Computed values

gas-phase oxidative addition Ir(C2H4)Cp + H2 → IrH2(C2H4)Cp
functional: CCSD(T)//ωB97X-D3(BJ)
remark: the same calculation in ωB97M-V missed its lab check on transition metals' reaction enthalpies
molar reaction enthalpy Δ_rH at T = 298 K: -185.6 kJ mol⁻¹

the gas-phase oxidative addition MoI4 + SiH4 → MoH(SiH3)I4
functional: CCSD(T)//ωB97X-D3(BJ)
remark: the same calculation in ωB97M-V missed its lab check on transition metals' reaction enthalpies; a species has a lower, rearranged form
molar reaction enthalpy Δ_rH at T = 298 K: 126.3 kJ mol⁻¹

gas-phase reaction SiI3OCH(CH2N(CH3)2)(CH3) → CH3N(CH3)CH2CHCH2 + SiI3OH
functional: optB88-vdW//PBE0-D3(BJ)
remark: not checked against measurements
enthalpy change for the reaction at 298 K: 77.5 kJ mol⁻¹

gas-phase reaction Sn(OiPr)2 → Sn(OH)(OiPr) + propene
functional: r2SCAN-D4//PBE0-D3(BJ)
remark: not checked against measurements
ΔH(298 K) of reaction: 63.4 kJ mol⁻¹

gas-phase reaction SnH3(OtBu) → SnH2 + tBuOH
functional: PBE0-D3(BJ)
remark: not checked against measurements
ΔH(298 K) of reaction: 90.7 kJ mol⁻¹
entropy of reaction at 298 K and 1 bar: 153 J/(mol K)

the gas-phase ligand exchange SiBr4 + BH3 → SiHBr3 + BH2Br
functional: PW6B95-D3(BJ)//ωB97X-D3(BJ)
remark: not checked against measurements
molar reaction enthalpy Δ_rH at T = 298 K: -10.9 kJ mol⁻¹

the gas-phase reaction BEtCl2 → BHCl2 + C2H4
functional: r2SCAN-D4//PBE0-D3(BJ)
remark: not checked against measurements
ΔH(298 K) of reaction: 152.5 kJ mol⁻¹

gas-phase reaction PhMe → cyclo[CCHCHCHCHCH] + CH3
functional: optB88-vdW//PBE0-D3(BJ)
remark: not checked against measurements
enthalpy change for the reaction at 298 K: 415.2 kJ mol⁻¹

the gas-phase reaction Pb(OiPr)4 → Pb(OH)(OiPr)3 + propene
functional: ωB97M(2)//PBE0-D3(BJ)
remark: not checked against measurements
ΔH(298 K) of reaction: 71.6 kJ mol⁻¹

vapor-phase conversion of ScCl3 and SiCl3 into ScCl2 and SiCl4 by an abstraction mechanism
functional: r2SCAN-D4//ωB97X-D3(BJ)
remark: the same calculation in ωB97M-V missed its lab check on transition metals' reaction enthalpies
molar reaction enthalpy Δ_rH at T = 298 K: 66.8 kJ mol⁻¹

vapor-phase conversion of Ga(CH3)3 and CH3 into Ga(CH2)(CH3)2 and CH4 by an abstraction mechanism
functional: PW6B95-D3(BJ)//ωB97X-D3(BJ)
molar reaction enthalpy Δ_rH at T = 298 K: -25.5 kJ mol⁻¹

the gas-phase reaction BH2(NCO) → BH + HNCO
functional: ωB97M-V//PBE0-D3(BJ)
remark: not checked against measurements
ΔH(298 K) of reaction: 458.5 kJ mol⁻¹
G(products) − G(reactants) at 298 K and 1 bar: 420 kJ mol⁻¹
G(products) − G(reactants) at 500 K and 1 bar: 393 kJ mol⁻¹
G(products) − G(reactants) at 700 K and 1 bar: 365 kJ mol⁻¹